crystal; space group; case; functional; result
B1 YSe; -; under biaxial strain of +2% in the (001) plane, other dimensions fixed; GGA-PBEsol; "mean nearest-neighbour distance 2.845 angstrom; minimum first-shell coordination distance d_min of Se 2.845 angstrom; maximum first-shell Se–neighbour separation r_max 2.901 angstrom"
VZrTiN3; I4mm; lattice fixed to that of HfZrTiN3; GGA-PBEsol; "mean nearest-neighbour distance 2.096 angstrom; average distance from the V site to its 6 nearest neighbors 2.214 angstrom"
VB2; P6/mmm; on the lattice of TaB2; GGA-PBEsol; "mean nearest-neighbour distance 1.995 angstrom; average distance from the V site to its 12 nearest neighbors 2.423 angstrom"
BN; F-43m; under biaxial strain of +3% in the (001) plane, other dimensions fixed; GGA-PBEsol; "mean nearest-neighbour distance 1.594 angstrom; minimum first-shell coordination distance d_min of B 1.594 angstrom; maximum first-shell B–neighbour separation r_max 1.594 angstrom"
AlN; -; under biaxial strain of +2.4% in the (0001) plane, other dimensions fixed; GGA-PBEsol; "mean nearest-neighbour distance 1.927 angstrom; minimum first-shell coordination distance d_min of Al 1.927 angstrom; maximum first-shell Al–neighbour separation r_max 1.931 angstrom"
AlBNAs; R3m; uniaxially strained by -3% along [0001], zero transverse strain; GGA-PBEsol; "mean nearest-neighbour distance 1.775 angstrom; minimum first-shell coordination distance d_min of Al 1.938 angstrom; maximum first-shell Al–neighbour separation r_max 1.938 angstrom"
Ga2AlP2Sb; I-4m2; lattice fixed to that of Ga2AlP2As; GGA-PBEsol; "mean nearest-neighbour distance 2.363 angstrom; average distance from the Sb site to its 4 nearest neighbors 2.521 angstrom"
alpha-B6O; -; under biaxial strain of -3% in the (0001) plane, other dimensions fixed; GGA-PBEsol; "mean nearest-neighbour distance 1.542 angstrom; minimum first-shell coordination distance d_min of O 1.447 angstrom; maximum first-shell O–neighbour separation r_max 1.447 angstrom"